Simulation summary

an O vacancy near the interface of amorphous SiO2 on β-Ga2O3(-201) (3.0 Å into the β-Ga2O3 from interface 2, at a site bonded to 4 Ga) was studied in DFT (r2SCAN) (remark: one site in one model; shallow levels aren't counted; includes a wider rearrangement of the stack), where its stable defect charge with Fermi energy at the valence band top of β-Ga₂O₃ equals 2 e and its lowest-formation-energy charge state, E_F at CBM of β-Ga₂O₃ equals 0.00 e.